First-principles data

W(CO)6 on clean W(110), coverage 0.88 per nm², intact
functional: rev-vdW-DF2
remark: partly dissociated, with a bond stretched by over 18%; at best metastable, as a reacted form is lower in r2SCAN+rVV10
shortest bond from adsorbate W to surface W: 2.72 Å